DFT results

[GGA-PBEsol] PtHg4 (Im-3m), Pd substituting for Pt, 1 in 5: substitutional energy = 0.06 eV
[MACE-MPA-0 (machine-learned potential)] NbSnS2Se2 (P3m1), Ta substituting for Nb, 1 in 4 (remark: doubtful: it includes the strain energy of another functional's geometry): substitutional energy = -0.04 eV
[GGA-PBEsol] rock salt zirconium(III) nitride (Fm-3m), O_{N} defect, site fraction 1/16: substitutional energy = -1.43 eV
[PBE+D3] Li3N (P6/mmm), Se substituting for N, under +1% of biaxial strain in the (0001) plane, 1 in 8 (remark: doubtful: it includes the strain energy of another functional's geometry): substitutional energy = -0.43 eV
[GGA-PBEsol] orthorhombic tridymite (SiO2) (C2221), Ga substituting for Si, 1 in 12: substitutional energy = 5.79 eV
[GGA-PBE] orthorhombic Mo3B (Cmcm), O_{B} defect, site fraction 1/6: substitutional energy = -0.24 eV
[PET-OMat-S (machine-learned potential)] PtHg2GaPb2 (R-3m), Ir substituting for Pt, 1 in 4: substitutional energy = 1.10 eV
[vdW-DF2] monoclinic ordered W0.25Mo0.75Te2 (Pm), Se_{Te} defect (site 1 of 8), site fraction 1/16 (remark: doubtful: it includes the strain energy of another functional's geometry): substitutional energy = -0.71 eV
[GGA-PBEsol] tetragonal ordered W0.5Mo0.5O3 (P4mm), Nb_{Mo} defect, site fraction 1/4: substitutional energy = -0.78 eV
[PET-OMat-S (machine-learned potential)] tetragonal NbGeSb (P4/nmm), As_{Sb} defect, site fraction 1/8: substitutional energy = -0.20 eV
[SevenNet-0+D3(BJ) (machine-learned potential)] orthorhombic Mg5ZnO6 (Cmmm), Na_{Mg} defect (site 3 of 3), site fraction 1/20: substitutional energy = 2.71 eV
[r²SCAN] tetragonal Ga3AsSb2 (I-4m2), Sn_{As} defect, site fraction 1/5: substitutional energy = 1.10 eV